{"formula": "H_i defect in amorphous In-Ga-Zn oxide, cation ratio In:Ga:Zn = 1:3:6", "case": "E_F at the CBM, referenced to ½H2", "xc": "DD-PBE0", "remark": "a learned potential made the glass; not checked against measurements", "standard deviation over samples of the formation energy at the most stable site (charge +1) [eV]": 0.12, "standard deviation over samples of the formation energy at the most stable site (charge -1, counting only the hydride at -1) [eV]": 0.35}
{"formula": "hydrogen interstitial in melt-quenched amorphous InGaZnO4 (3 K/ps)", "case": "E_F at the CBM, referenced to ½H2", "xc": "r²SCAN", "remark": "a learned potential made the glass; not checked against measurements", "standard deviation over samples of the formation energy at the most stable site (charge +1) [eV]": 0.13, "standard deviation over samples of the formation energy at the most stable site (charge -1, counting only the hydride at -1) [eV]": 0.16}
{"formula": "interstitial hydrogen in amorphous indium gallium oxide (In:Ga = 1:5)", "case": "E_F at the CBM, referenced to ½H2", "xc": "HSE", "remark": "a learned potential made the glass; not checked against measurements", "standard deviation over samples of the formation energy at the most stable site (charge +1) [eV]": 0.20, "standard deviation over samples of the formation energy at the most stable site (charge -1, counting only the hydride at -1) [eV]": 0.22}
{"formula": "interstitial hydrogen in amorphous indium gallium oxide (In:Ga = 1:1)", "case": "E_F at the CBM, referenced to ½H2", "xc": "HSE", "remark": "a learned potential made the glass; not checked against measurements", "standard deviation over samples of the formation energy at the most stable site (charge +1) [eV]": 0.10, "standard deviation over samples of the formation energy at the most stable site (charge -1, counting only the hydride at -1) [eV]": 0.17}